At the N12 level, ordered Mg₀.₂Zn₀.₅Hg₀.₃S₀.₆Se₀.₄ (space group C2, No. 5) (remark: doubtful: it includes the strain energy of another functional's geometry) shows an alloy formation enthalpy from the I4̄m2 parent compounds MgZn₄S₃Se₂ and MgHg₄S₃Se₂ of 2.720 meV/atom.